Calculated properties

Crystal & Symmetry & Case & Functional & Work function [eV] \\
\hline
alpha-ZrSi (110) surface & - & film 9.9 angstroms in thickness & r2SCAN & 3.96 \\
ordered Hf$_{0.5}$Zr$_{0.5}$Ag & - & (110)-cut slab, ~7 Å thick, outermost Zr replaced by Lu & r2SCAN & 4.06 \\
CrMnAl2 & P4mm & (110) surface, 8.2 Å film & PBEsol & 4.62 \\
tetragonal HoAu$_2$ (001) surface & No. 139 & film 9.0 angstroms in thickness & PBEsol+SOC & 4.67 \\